Computed values

At the transition-state theory on HSE06-D3(BJ)//r²SCAN+rVV10 (no better than guessing on published processes) level, the initial uptake of bis(cyclopentadienyl)ruthenium with no inhibitor on Si(100)-(2×1), with one NH2 and one H on each dimer, and every NH2 on the same side of the row versus amorphous SiO2 with 4.1 OH per nm² (p_precursor = 10 Pa) (remark: r2SCAN+rVV10 missed its lab check on sticking probabilities; first steps on ideal surfaces, not a film's selectivity; one patch of a glass that a learned potential made; the slab has a lower form; this approach missed its lab check on selectivity; uptake on nitrided Si may be too high) shows a log10 of the uptake rate on nitrided Si over that on SiO2 (150 °C) of -5.2, a log10 of the uptake rate on nitrided Si over that on SiO2 (250 °C) of -4.9 and a log10 of the uptake rate on nitrided Si over that on SiO2 (350 °C) of -4.6.